Formula  Space group  Case  Functional  Result
rhombohedral ZnMgLi2N2  R3m  -  r2SCAN+D4  lowest ω_opt(Γ) (< 0 if imaginary) 205.4 cm⁻¹; ⟨ε∞⟩ 5.272; zero-frequency electronic refractive index (directional average) 2.296
cubic Zr3MgN  Pm-3m  -  N12  lowest ω_opt(Γ) (< 0 if imaginary) 201.9 cm⁻¹
hexagonal Mn2Ge  P6_3/mmc  -  DFT (PBEsol)  lowest ω_opt(Γ) (< 0 if imaginary) -54.78 cm⁻¹
Ga7P3As3Sb  R3m  +2.4% uniaxial strain along [0001], other dimensions held  DFT (PBEsol)  lowest ω_opt(Γ) (< 0 if imaginary) 33.53 cm⁻¹